Relaxed structures from a DFT study of the aqueous cleavage of the Si-Ge bond of Si(GeH3)(OH)2-GeH3 (a cluster model of SiGe) by water; 6 further explicit waters

They can include metastable forms and fragments. Learned potentials proposed many of the starting structures.

The reactants' complex (2 Ge, 22 H, 9 O and 1 Si atoms, singlet), relaxed in B3LYP-D4 in a continuum of water:
34
pbc="F F F"
O -1.388 -0.7 -0.45
Si -1.544 0.254 0.9
O -0.064 0.536 1.592
Ge -2.404 2.416 0.326
Ge -2.945 -1.015 2.369
O 3.214 -0.709 -0.585
O -0.006 -3.05 -0.068
O 1.293 2.835 1.009
O 1.656 -1.472 1.558
O 0.147 0.201 -2.442
O 1.564 -2.234 -2.264
O 2.085 1.746 -1.336
H -0.863 -0.338 -1.219
H 0.593 -0.228 1.638
H -1.587 3.042 -0.826
H -2.345 3.381 1.529
H -3.875 2.318 -0.132
H -3.157 -0.275 3.706
H -2.31 -2.389 2.682
H -4.334 -1.267 1.744
H 2.903 0.191 -0.83
H 2.738 -1.298 -1.216
H -0.537 -3.846 0.078
H -0.646 -2.311 -0.201
H 0.628 3.534 0.913
H 0.783 2.036 1.291
H 2.279 -1.179 0.845
H 1.118 -2.168 1.12
H -0.284 0.635 -3.194
H 0.819 0.844 -2.096
H 1.039 -1.436 -2.485
H 1.037 -2.671 -1.561
H 1.81 2.239 -0.518
H 2.583 2.377 -1.877

The products' complex (2 Ge, 22 H, 9 O and 1 Si atoms, singlet), relaxed in B3LYP-D4 in a continuum of water:
34
pbc="F F F"
O -2.114 0.859 1.36
Si -1.823 0.729 -0.253
O -0.524 1.611 -0.731
Ge -3.719 1.556 -1.425
Ge 2.843 1.524 -2.755
O 0.48 -2.092 2.464
O 1.706 1.134 0.737
O -1.544 -0.853 -0.64
O 0.134 0.588 2.874
O -1.827 -2.77 1.176
O 2.232 -1.463 0.351
O 0.685 -1.787 -1.918
H -1.349 0.775 1.985
H 1.526 0.896 -3.243
H -3.971 3.05 -1.129
H -4.993 0.778 -1.032
H -3.534 1.405 -2.95
H 3.719 1.869 -3.973
H 2.538 2.808 -1.965
H 3.589 0.525 -1.856
H 0.366 -1.158 2.768
H 0.784 -2.591 3.238
H 0.339 1.464 -0.261
H 2.485 1.698 0.623
H -1.728 -1.562 0.042
H -0.142 -1.414 -1.526
H 0.267 1.077 3.7
H 0.808 0.927 2.232
H -2.579 -2.639 1.773
H -1.024 -2.585 1.725
H 1.666 -1.803 1.079
H 2.004 0.197 0.557
H 1.72 -1.639 -0.475
H 0.981 -1.115 -2.552

An intermediate (2 Ge, 22 H, 9 O and 1 Si atoms, singlet), relaxed in B3LYP-D4 in a continuum of water:
34
pbc="F F F"
O 0.656 0.292 0.7
Si 0.114 -0.861 -0.346
O -1.497 -1.155 -0.162
Ge 1.414 -2.849 -0.135
Ge -1.926 -2.858 2.633
O 2.439 1.058 -2.506
O -3.289 0.827 -0.784
O -0.344 3.745 -1.516
O -1.529 1.692 -2.424
O 0.9 -0.425 3.254
O 0.203 -0.19 -1.854
O 1.773 2.56 -0.306
H 0.773 0.044 1.662
H -1.74 -1.693 0.661
H 0.805 -4.005 -0.953
H 1.494 -3.291 1.34
H 2.853 -2.608 -0.64
H -1.501 -4.389 2.795
H -0.928 -2.345 3.787
H -3.184 -2.955 3.613
H 2.408 1.678 -1.74
H 3.25 0.541 -2.387
H -2.726 0.083 -0.454
H -3.436 1.401 -0.015
H 0.464 3.393 -1.057
H -0.014 4.319 -2.225
H -1.068 2.555 -2.074
H -2.299 1.453 -1.782
H 0.226 -1.117 3.416
H 1.748 -0.865 3.427
H 1.082 0.201 -2.142
H -0.856 0.947 -2.287
H 1.4 1.782 0.18
H 2.336 3.033 0.324

An intermediate (2 Ge, 22 H, 9 O and 1 Si atoms, singlet), relaxed in B3LYP-D4 in a continuum of water:
34
pbc="F F F"
O 2.183 -1.402 1.322
Si 0.651 -0.712 1.337
O 0.478 0.879 0.843
Ge -1.281 -2.142 1.467
Ge 0.617 -0.051 3.73
O 0.277 1.801 -1.756
O -1.345 -0.329 -2.101
O 0.733 -1.281 -0.637
O -3.358 0.313 -0.438
O 3.01 -0.834 -1.947
O 2.627 1.597 -3.121
O -2.044 1.927 1.336
H 2.67 -1.324 2.155
H 0.475 1.118 -0.115
H -2.408 -1.452 2.274
H -0.904 -3.411 2.273
H -1.907 -2.63 0.138
H -0.624 0.802 4.125
H 1.831 0.815 4.19
H 0.597 -1.231 4.749
H -0.207 2.64 -1.752
H -0.375 1.114 -2.044
H -2.138 -0.151 -1.524
H -1.676 -0.733 -2.917
H 1.579 -1.091 -1.139
H -0.027 -1 -1.207
H -2.92 0.913 0.219
H -3.65 -0.453 0.081
H 2.928 0.018 -2.448
H 3.158 -1.514 -2.621
H 1.742 1.746 -2.704
H 2.457 1.566 -4.075
H -1.11 1.629 1.23
H -2.041 2.861 1.077
